DFT results

HSE06 ΔSCF on r²SCAN+rVV10 geometries gives a surface Al atom (bonded to 3 N, and to N of the adsorbate; 0.1 Å below the adsorbate-free surface's top heavy atom; one of 2 alike) beside intact adsorbed N2H4 on bare AlN(10-10) (coverage 1.08 per nm²) (remark: its lab check passed, but had no case like this; its calibration, in a metal, may not carry over) a core-level Al 2p3/2 binding energy (from the vacuum level of the adsorbate-free surface, calibrated to one measured line) of 77.93 eV.
HSE06 ΔSCF on r²SCAN+rVV10 geometries predicts that an Al atom (in C6H19AlN3; bonded to 3 N, and to O of the surface) of reacted Al(NMe2)3 (turned into C6H19AlN3 (with H from the slab, on Hf and O)) on amorphous HfO<sub>2</sub> surface at a coverage of 6.7 OH per nm² (areal coverage of 0.84 per square nanometer) (remark: its lab check passed, but had no case like this; one small patch, and a learned potential made the glass; its calibration, in a metal, may not carry over; other products may be lower) has a core-level Al 2p3/2 binding energy (from the vacuum level of the adsorbate-free surface, calibrated to one measured line) of 78.73 eV.
RPBE ΔSCF on r²SCAN+rVV10 geometries predicts that a surface Al atom (bonded to 7 Al, and to C of the adsorbate; 0.3 Å above the adsorbate-free surface's top heavy atom) beside the adsorbed product of the step RuCp2 → Ru(C5H5)* + C5H5* on adsorbate-free Al(111) (areal coverage of 0.91 per square nanometer) (remark: its lab check passed, but had no case like this; the product may have lower forms) has a core-level Al 2p3/2 binding energy (from the Fermi level, calibrated to one measured line) of 73.01 eV and a core-level Al 2p3/2 binding-energy shift (relative to the substrate's own line) of 0.37 eV.
r²SCAN ΔSCF on r²SCAN+rVV10 geometries predicts that an Al atom (in CH3AlCl; bonded to C and Cl, and to N and Ti of the surface) of the adsorbed product of the step AlMe2Cl → AlMeCl* + Me* on bare, unpassivated (100) TiN (areal coverage of 0.86 per square nanometer) (remark: its lab check passed, but had no case like this; the program warned about the relaxation's electronic state; its calibration, in a metal, may not carry over; the product may have lower forms) has a core-level Al 2p3/2 binding energy (from the Fermi level, calibrated to one measured line) of 72.98 eV.
PBEsol ΔSCF on r²SCAN+rVV10 geometries gives an Al atom (in AlCl2; bonded to 2 Cl, and to Si of the surface) of the adsorbed product of the step Si-H* + AlCl3 → Si-AlCl2* + HCl on Si0.5Ge0.5(100)-(2×1), with one H on each dimer atom (coverage 0.82 per nm²) (remark: its lab check passed, but had no case like this; one random arrangement of the alloy; its calibration, in a metal, may not carry over; the product may have lower forms) a core-level Al 2p3/2 binding energy (from the vacuum level of the adsorbate-free surface, calibrated to one measured line) of 79.10 eV.
HSE06 ΔSCF on r²SCAN+rVV10 geometries gives an Al atom (bonded to 3 N, and to O of the surface) of intact adsorbed Al(NMe2)3 on Si(100)(2×1) with 0.5 ML OH and 0.5 ML H paired on each dimer, with OH confined to one side of the row (areal coverage of 0.85 per square nanometer) (remark: its lab check passed, but had no case like this; the surface is metastable, as it has a lower form; its calibration, in a metal, may not carry over; at best metastable, as a reacted form is lower) a core-level Al 2p3/2 binding energy (from the vacuum level of the adsorbate-free surface, calibrated to one measured line) of 77.41 eV.
PBEsol ΔSCF on r²SCAN+rVV10 geometries predicts that an Al atom (bonded to 3 Cl, and to O of the surface) of intact adsorbed AlCl3 on α-cristobalite SiO<sub>2</sub>(101) with 4.9 Si-H sites per nm² (areal coverage of 0.61 per square nanometer) (remark: its lab check passed, but had no case like this; its calibration, in a metal, may not carry over) has a core-level Al 2p3/2 binding energy (from the vacuum level of the adsorbate-free surface, calibrated to one measured line) of 80.40 eV.
r²SCAN ΔSCF on r²SCAN+rVV10 geometries predicts that a surface Al atom (bonded to F and 3 O, and to C of the adsorbate; 1.4 Å below the adsorbate-free surface's top heavy atom) beside intact adsorbed GaEt3 on amorphous Al<sub>2</sub>O<sub>3</sub> with 7.2 F atoms/nm² (areal coverage of 0.90 per square nanometer) (remark: its lab check passed, but had no case like this; one small patch, and a learned potential made the glass; the surface is metastable, as it has a lower form; its calibration, in a metal, may not carry over; a bond of the surface opens) has a core-level Al 2p3/2 binding energy (from the vacuum level of the adsorbate-free surface, calibrated to one measured line) of 81.68 eV.
r²SCAN ΔSCF on r²SCAN+rVV10 geometries gives an Al atom (in C2H6Al; bonded to 2 C, and to 2 O of the surface) of the adsorbed product of the step O-H* + AlMe3 → O-AlMe2* + CH4 on La<sub>2</sub>O<sub>3</sub>(0001) (hexagonal, hydroxylated, 10.0 OH/nm²) (areal coverage of 0.83 per square nanometer) (remark: its lab check passed, but had no case like this; one of several forms of this termination; the surface is metastable, as it has a lower form; its calibration, in a metal, may not carry over; the product may have lower forms; a little less sure, as it converged slowly) a core-level Al 2p3/2 binding energy (from the vacuum level of the adsorbate-free surface, calibrated to one measured line) of 76.24 eV.
RPBE ΔSCF on r²SCAN+rVV10 geometries predicts that a surface Al atom (bonded to 6 Ru and 3 Al, and to Ru of the adsorbate; 0.2 Å below the adsorbate-free surface's top heavy atom; one of 2 alike) beside intact adsorbed (benzene)(1,3-cyclohexadiene)ruthenium on bare, unpassivated (110) RuAl (areal coverage of 1.00 per square nanometer) (remark: its lab check passed, but had no case like this; partly dissociated, with a bond stretched by over 18%; its calibration, in a metal, may not carry over; at best metastable, as a reacted form is lower) has a core-level Al 2p3/2 binding energy (from the Fermi level, calibrated to one measured line) of 71.62 eV.